Computed values

Ti2Rh5Ga [Pbam], neutral Rh vacancy, Rh-rich by r²SCAN → formation energy E_f 2.18 eV
Y2AgS [R-3m], (10-14) surface by r²SCAN → electron work function 3.28 eV